| Compound | Space group | Method | Remark | Result |
|---|---|---|---|---|
| cubic LiGaRh4O8 | F-43m | DFT (r2SCAN) | signs depend on the cell's orientation | ionic part of the EO coefficient r41 -0.31 pm/V |
| gamma-KNO3 | - | DFT (r2SCAN) | signs depend on the cell's orientation | ionic part of the EO coefficient r22 -0.51 pm/V; ionic part of the EO coefficient r13 0.33 pm/V; ionic part of the EO coefficient r33 0.23 pm/V; ionic part of the EO coefficient r51 -0.50 pm/V |
| tetragonal Ag2GaAlSe4 | I-4 | r2SCAN and r2SCAN+rVV10 | signs depend on the cell's orientation | ionic part of the EO coefficient r41 -0.98 pm/V; ionic part of the EO coefficient r63 -0.78 pm/V; ionic part of the EO coefficient r13 -0.06 pm/V; ionic part of the EO coefficient r51 -0.12 pm/V |
| Ag2AlBSe4 | I-4 | DFT (r2SCAN) | signs depend on the cell's orientation | ionic part of the EO coefficient r41 -0.85 pm/V; ionic part of the EO coefficient r63 -0.43 pm/V; ionic part of the EO coefficient r51 0.28 pm/V; ionic part of the EO coefficient r13 0.02 pm/V |